Calculated properties

formula & space group & case & functional & remark & result \\
\hline
4H-silicon carbide & P6$_{3}$mc, No. 186 & substitutional B on the C site (BC), 2a site, CN = 4 (Si), d$_{avg}$ = 1.89 Å & DD-RSH-CAM & a charge may not be stable; this method missed its lab check on levels & emission linewidth at room temperature for electron capture by the 0 charge state 0.46 eV \\
t-phase ZrO$_{2}$ (space group P42/nmc) with 3.12 cation% Ge and 3.12 cation% Ti & - & relaxed lattice parameters and positions (zero stress), one Zr$_{30}$GeTiO$_{64}$ SQS, no configurational averaging & r2SCAN+rVV10 & - & O effective coordination number 3.1; average bond length l$_{av}$ of O 2.116 Å \\
a bilayer of α-In2Se3-type Ga2Se3 (fourfold side up) on α-In2Se3-type Ga2Se3 (fourfold side down) in AbBcA CaBbC stacking & - & sites lettered from the bottom, anions in capitals & rev-vdW-DF2 with spin-orbit coupling & not checked against measurements & top of the valence band at 0.29 of the distance from Γ to M referred to the vacuum level above -5.032 eV; projected weight of the highest-energy valence band state on layer 1 from the bottom 50 %; projected weight of the highest-energy valence band state on layer 2 from the bottom 50 %; conduction band minimum at Γ relative to the top vacuum level -4.335 eV; layer 1 contribution to the CBM (layers counted from the bottom) 50 %; layer 2 contribution to the CBM (layers counted from the bottom) 50 % \\
Sc-doped monoclinic Hf$_{0.75}$Zr$_{0.25}$O$_{2}$ (P21/c) with Sc on 6.25% of cation sites and charge-compensating vacancies on 1.56% of O sites & - & relaxed lattice parameters and positions (zero stress), one Hf$_{23}$Zr$_{7}$Sc$_{2}$O$_{63}$ SQS, no configurational averaging & r2SCAN+rVV10 & not checked against measurements & arithmetic mean of the Voigt and Reuss bulk moduli 192 GPa; shear modulus (Voigt–Reuss–Hill average) 98 GPa \\
InGaZnO$_{4}$ in a low-density amorphous state at 5.24 g/cm³ & - & O atom (bonded to 2 In, 1 Ga and 1 Zn; 3.17 Å from the defect) (the lower in coupling of 2 such) at an O vacancy (charge +2; the missing O was bonded to 2 Ga and 1 Zn; nearest metals Zn at 2.3 Å, Ga at 2.5 Å, Ga at 2.7 Å, In at 3.3 Å and Ga at 3.8 Å) & LAK on r2SCAN geometries & such values missed their lab check; a learned potential made the glass; includes a lasting rearrangement of the glass & ¹⁷O QCC (C_Q) -3.27 MHz \\
one Au atom on free-standing pristine monolayer 1H-MoS2, at 6% biaxial tension & - & at the transition state for passing through & r2SCAN+rVV10 & - & structural deformation energy of the sheet 4.04 eV \\
reaction [Cu(H$_{2}$O)$_{6}$]²⁺ + C$_{2}$H$_{4}$NO$_{2}$⁻ ⇌ [Cu(C$_{2}$H$_{4}$NO$_{2}$)(H$_{2}$O)$_{3}$]⁺ + 3 H$_{2}$O in aqueous solution & - & ligand, in any protonation state: acetohydroxamate & r2SCAN-D4/SMD//B3LYP-D4 with 12 explicit outer waters & the same calculation in ωB97M-V/SMD missed its lab check; the method's mean absolute error on like measurements is 1.9 log units & lg K for complex formation at 25 °C 10.8 \\
amorphous Si$_{3}$N$_{4}$ with surface densities of 4.3 NH$_{2}$ and 4.3 NH per nm² & - & full inhibitor layer of imidazole (bound by imidazole → C3H3N2* + H*, opening a bond of the surface), in-plane cell area 1.16 nm², areal density of 1.7 molecules/nm² & r2SCAN+rVV10 & one more molecule would fit; one patch of a glass that a learned potential made; sensitive to the site; the slab has a lower form; this layer may not form & diameter of the largest hole left once the weakest-bound molecule is removed 8.6 Å; fractional coverage based on van der Waals radii 0.40; largest pinhole diameter 6.1 Å; mean h$_{top}$ of the molecules, measured from the surface 3.6 Å \\
alpha-antimony telluride & - & Ta interstitial ($\mathrm{Ta_{i}}$) & r2SCAN+rVV10 & - & tantalum Bader net charge at a total defect charge of +3 1.32 e; tantalum Bader net charge at a total defect charge of +2 1.28 e; tantalum Bader net charge at a total defect charge of 0 1.17 e; tantalum Bader net charge at a total defect charge of -1 1.12 e \\
GaAs & F-43m & As on Ga's site at the Ga core of the 30° Shockley partial, Burgers vector 1/6⟨112⟩, line along ⟨110⟩, glide plane (111), core structure: glide set, with its core atoms paired along the line, one defect per 16.0 Å of line & HSE06 on r2SCAN geometries & the same calculation in r2SCAN missed its lab check in Si & E$_{b}$ to the dislocation (q = 0, E$_{b}$ > 0 attractive) 1.10 eV \\
aqueous [VF$_{6}$]³⁻ ion & - & octahedral structure, 2S + 1 = 3 & ωB97M-V/SMD//B3LYP-D4 with no outer waters & - & WBO(V–F) 0.40 \\
CH$_{3}$C(CH$_{2}$)N adsorbate on the Al/Ni-terminated NiAl(110) facet & - & - & rev-vdW-DF2 & - & total net Bader charge summed over the adsorbate atoms -1.50 e; adsorption-induced work function shift Δφ for a surface area of 0.94 nm² per adsorbate -0.54 eV; highest harmonic vibrational frequency of the adsorbate 3019 cm⁻¹ \\
reaction Si(CH3)(OCH(CH2N(CH3)2)(CH3))* → dmap* + SiCH3* on Cu(111) & - & dmap: 1-dimethylamino-2-propoxide & RPBE//rev-vdW-DF2 & not checked against measurements & surface reaction energy ΔE, each adsorbate in its own cell 0.78 eV \\
aqueous cleavage of the Ge-Ge bond of GeH2(GeH3)-GeH3 (a cluster model of germanium) by two HF & - & 3 additional explicit water molecules, 1 M preassociated etchant, direct pathway without adduct formation & ωB97M-V/C-PCM//B3LYP-D4 & this method missed its lab check; the change with temperature is unreliable; ωB97M-V's barriers for Ge and SiGe are far above those from measured etch rates & log10 of the pseudo-first-order Eyring rate constant per bond in s⁻¹ at 80 °C and 1 mol/L preassociated etchant -15.2 \\
gas-phase dissociative electron attachment e⁻ + Fe(C2Me2)(CO)3 → Fe(CO)3⁻ + MeC≡CMe & - & C2Me2: 2-butyne & PBE0-D3(BJ)//ωB97X-D3(BJ) & not checked against measurements; the double hybrid and the other functionals disagree; a ground state's spin is unsure & reaction threshold energy from thermochemistry at 0 K 0.14 eV \\
In-Ga-Zn oxide (amorphous, 2:1:3 metal atomic ratio) & - & In atom (bonded to 5 O; to 6 O without the defect; 2.10 Å from the defect) at an O vacancy (charge 0; the missing O was bonded to 2 In and 1 Zn; nearest metals Zn at 1.7 Å, In at 1.9 Å, In at 2.1 Å, In at 3.3 Å and Zn at 3.5 Å) & r2SCAN & not checked against measurements; a learned potential made the glass; it may ionize in a larger cell; with the core hole its sign may differ & In 1s binding energy shift without final-state effects, relative to the In average in the defect-free film -0.29 eV; In 1s BE shift (initial state only, same atom, defective minus pristine) 0.65 eV \\
amorphous indium-zinc oxide (1:2 In:Zn) & - & In atom (bonded to 5 O; 3.31 Å from the defect) at interstitial H (charge +1; as a hydroxyl; nearest metals Zn at 2.5 Å, Zn at 2.5 Å, In at 2.7 Å, In at 2.9 Å and Zn at 3.1 Å) & HSE06 on r2SCAN geometries & such values missed their lab check, which had only other elements; a learned potential made the glass; includes a lasting rearrangement of the glass & ¹¹⁵In nuclear quadrupole coupling constant (C_Q) -211 MHz \\
one F atom replacing one O atom in amorphous In-Ga-Zn oxide (In:Ga:Zn atomic ratio 10:1:1) & - & at an O site originally bonded to In at 2.08 Å, Zn at 2.09 Å, In at 2.11 Å, In at 2.52 Å, Fermi level at the conduction band minimum, against ½F2 and ½O2 & DD-PBE0 & a learned potential made the glass; not checked against measurements; one site in one model; may include the glass's own relaxation; the ion has left its site, so it's more like an interstitial near a neutral vacancy & energy of formation for charge state -1 0.16 eV \\
one N atom replacing one O atom in amorphous In-Ga-Zn oxide (In:Ga:Zn atomic ratio 1:3:2) & - & on a threefold-coordinated O site with Ga neighbors at 1.87, 1.87 and 1.88 Å in the pristine host & HSE06 & a learned potential made the glass; not checked against measurements, and a related check on crystals missed; one site in one model & (-/+) charge transition level above the VBM 1.51 eV \\
the gas-phase dissociative ionization e⁻ + SnMe3(iPr) → SnMe3⁺ + iPr + 2 e⁻ & - & - & B2GP-PLYP-D3(BJ)//ωB97X-D3(BJ) & not checked against measurements & reaction threshold energy from thermochemistry at 0 K 8.93 eV \\
fluorosilicate glass (SiOF) with 7% F (modelled as Si36F8O68) & - & one Cl2 molecule, at one cell's bottleneck, in a ring of 8 Si and 8 O atoms, centred 2.44 Å from the nearest atom of the undisturbed glass, closest contact Cl to O 2.84 Å & rev-vdW-DF2 on r2SCAN+rVV10 geometries & not checked against measurements; the glass is a bond-switching model & permeation activation energy E$_{P}$ (maximum along the most favorable pathway through the glass, measured from the free gas) 0.98 eV; diffusion barrier (highest point on the lowest-barrier path through the glass, relative to the lowest-energy site) 1.42 eV \\
B$_{2}$H$_{6}$ adsorbed on the clean Co(0001) surface & - & coverage 1.19 per nm², reacted: split into B2H5 (on Co) and H (on Co), 2 B-H bonds opened & r2SCAN+rVV10 & this method missed its lab check & reactive adsorption energy from the gas (negative if exothermic) -2.59 eV \\
gaseous PhNMe2 & - & name: N,N-dimethylaniline & ωB97X-D3(BJ) & - & shortest bond distance r(C–H) 1.090 Å; r$_{max}$(C–H) 1.108 Å; shortest bond distance r(N–C) 1.391 Å; r$_{max}$(N–C) 1.449 Å; shortest carbon–carbon bond length 1.394 Å; largest bonded C–C distance 1.412 Å \\
m-phase HfO$_{2}$ (P21/c) with a titanium content of 6.25% of all cations & - & Hf$_{30}$Ti$_{2}$O$_{64}$ SQS supercell, one configuration, matched to the polar phase's (111) plane at -1% biaxial strain, own lowest-energy orientation & r2SCAN+rVV10 & the monoclinic phase is strongly distorted & cell volume normalized per cation site 34.26 Å3; average biaxial film stress σ$_{f}$ (compressive negative) -0.7 GPa \\
an extra Mo atom in hydrogenated amorphous silicon, with 10% H & - & charge +1, Fermi level at mid-gap, mean over cells' lowest sites & r2SCAN+rVV10 on r2SCAN geometries & not checked against measurements; a learned potential made the glass; charge or spin leaves the guest in some cells; the glass settled further in some cells & incorporation energy with respect to bulk Mo 0.57 eV; E$_{sol}$ (ref. free Mo atom) -5.42 eV \\
H-transfer step from adsorbed CH$_{3}$C(C)OH to the Rh(211) surface, CH$_{3}$C(C)OH* → CH$_{2}$C(C)OH* + H* & - & - & harmonic transition-state theory on optB88-vdW//rev-vdW-DF2 & the same calculation in rev-vdW-DF2 missed its lab check on barriers & log10 k$_{fwd}$ (s⁻¹) at 200 °C 8.9; log10 k$_{fwd}$ (s⁻¹) at 300 °C 9.5; log10 k$_{fwd}$ (s⁻¹) at 400 °C 9.9; log₁₀(k_−1/s⁻¹), reverse step, per site with θ = 1 for each reacting adsorbate, T = 300 °C 6.5 \\
capacitor at V = 0 (film: wurtzite AlN (0001), both electrodes: IrO$_{2}$ (101) with O termination) & - & 8 cation planes thick, rutile IrO2 strained to fit the film, single domain, polarized from bottom to top, with one N moved from the film's outermost layer into the electrode at the top interface, one per 50 Å², neutral cell, planes counted from the interface that the polarization points away from & r2SCAN+rVV10 & not checked against measurements; an electrode reconstructed; the vacancy moved or changed its form; the defect is spread over several sites & LDOS at E$_{F}$ (cation plane 1) 0.0078 per eV per cation; LDOS at E$_{F}$ (cation plane 2) 0.00048 per eV per cation; LDOS at E$_{F}$ (cation plane 3) 5.7e-05 per eV per cation; LDOS at E$_{F}$ (cation plane 4) 1e-05 per eV per cation; LDOS at E$_{F}$ (cation plane 5) 2.7e-05 per eV per cation; LDOS at E$_{F}$ (cation plane 6) 0.00024 per eV per cation \\
a free-standing (100) film of 6 cation layers cut from monoclinic (P21/c) HfO2 & - & with 1 HF taken up on each face per 27 Å² cell & HSE06 on r2SCAN+rVV10 geometries & not checked against measurements; sensitive to the arrangement of H & vacuum-level difference ΔE$_{vac}$ between the two sides (absolute value) 0.00 eV; change in ionization potential relative to the bare film (from the bulk VBM, averaged over both surfaces) 0.42 eV \\
gaseous Ir(acac)(CO)2 & - & acac: acetylacetonato & ωB97M-V//PBE0-D3(BJ) & - & spin multiplicity 2S+1 of the electronic ground state 1 \\
gas-phase reaction WCl5 + NH3 → WCl4(NH2) + HCl & - & - & ωB97M(2)//PBE0-D3(BJ) & not checked against measurements; spin-orbit coupling is treated only roughly & reaction enthalpy at 298 K -21.3 kJ/mol \\
gaseous BiMe2(NEtMe) & - & - & PBE0-D3(BJ) & - & distance from the central Bi to the ligand C atom 2.244 Å; distance from the central Bi to the ligand N atom 2.181 Å; intrinsic atomic orbital charge on the central Bi 0.83 e; Bader charge of the central Bi atom 1.09 e \\
reaction SiCl2I* → SiClI* + Cl* on Si-terminated ZrSi2(021) (axes c < a < b) & - & - & r2SCAN+rVV10//rev-vdW-DF2 & not checked against measurements & surface reaction energy ΔE, each adsorbate in its own cell -0.80 eV \\